Computed values

trigonal CsSc(SO$_4$)$_2$ in P$\bar{3}$m1 / derived from HSE06 and from the Bethe-Salpeter equation (on r2SCAN's bands) / lowest singlet exciton energy (minimum HSE06 direct gap minus exciton binding energy) 4.64 eV